Calculated properties

MS1 gives a (0 0 1)-oriented surface of PdScY [Pnma] (4.2 Å slab) a workfunction of 2.52 eV.

r2SCAN+SOC gives a (0 1 0)-oriented surface of GeSc₃Te₂ [C2/c] (12.0 Å slab) a workfunction of 3.56 eV.

MS-B86bl gives a (1 0 1)-oriented surface of LaRhSb₂ [P4/nmm] (12.0 Å slab) a workfunction of 3.97 eV.

hybrid DFT (HSE06) predicts that a (1 1 0)-oriented surface of Ge₂Ru₃Ta [P4/mmm] (8.5 Å slab) has a workfunction of 4.57 eV.

DFT-LDA gives a (112̄0)-oriented surface of MgNi₂Si₂Y [P3̄m1] (6.0 Å slab) a workfunction of 4.34 eV.

SCAN+rVV10 predicts that a (1 1 0)-oriented surface of Hf₂IrTa [P4/mmm] (6.9 Å slab) has a workfunction of 4.40 eV.

DFT (r2SCAN) predicts that a (0001)-oriented surface of LaMg₃ [P6₃/mmc] (7.9 Å slab) has a workfunction of 3.26 eV.

hybrid DFT (HSE06) predicts that a (112̄0)-oriented surface of La₂Rh [R3̄m] (10.6 Å slab) has a workfunction of 2.94 eV.

r2SCAN+D3(BJ) gives the (100) surface of CaAg2Zn2 [I4/mmm] (6.3 Å film) a workfunction of 3.75 eV.

DFT-LDA predicts that a (1 0 0)-oriented surface of Hf₄Rh₃Ru [I4/mmm] (4.5 Å slab) has a workfunction of 3.85 eV.

BLYP gives a (1 1 0)-oriented surface of half-Heusler BiPdYb (7.0 Å slab) a workfunction of 3.57 eV.

MS0 gives the (100) surface of VWMoGe6 [Fmm2] (7.0 Å film) a workfunction of 4.24 eV.

vdW-DF-C09 gives a (0 0 1)-oriented surface of TiV₃ [Cmcm] (8.4 Å slab) a workfunction of 4.06 eV.

optPBE-vdW gives a (0001)-oriented surface of Mn [R3̄m] (9.9 Å slab) a workfunction of 5.13 eV. Experimentally, Mn (I-43m) has a work function of 3.83 eV (average of many determinations).

vdW-DF3-opt2 gives a (001) film of Mo (about 8 Å thick, with W for the outermost Mo) a workfunction of 4.52 eV.

WC gives a (1 0 1)-oriented surface of CrNb₄Si₃ [I4/mcm] (10.9 Å slab) a workfunction of 4.15 eV.

DFT (r2SCAN) predicts that a (0 1 0)-oriented surface of Au₂SbSn₂ [Cmc2₁] (12.6 Å slab) has a workfunction of 4.43 eV.

DFT (PBEsol) predicts that the (001) surface of Ti2As [I4/mmm] (7.0 Å film) has a workfunction of 3.21 eV.

DFT-LDA gives a (1 1 0)-oriented surface of Mg₂TiZr [P4mm] (10.5 Å slab) a workfunction of 3.72 eV.

hybrid DFT (HSE06) predicts that a (1 0 1)-oriented surface of Cu₄Ge₄Ta₅ [I4/m] (3.4 Å slab) has a workfunction of 4.26 eV.

HSE03 predicts that a (112̄0)-oriented surface of C₂HfTaV [R3m] (7.8 Å slab) has a workfunction of 3.21 eV.

HSEsol predicts that a (101̄1)-oriented surface of Cr₆Ta₇ [R3̄m] (8.4 Å slab) has a workfunction of 4.12 eV.

HSE12s predicts that a (1 1 0)-oriented surface of CHf₄N₃ [P4/mmm] (4.5 Å slab) has a workfunction of 2.87 eV.

r2SCAN+SOC gives a (1 0 0)-oriented surface of CuHfPd₂ [Pmmn] (9.1 Å slab) a workfunction of 4.46 eV.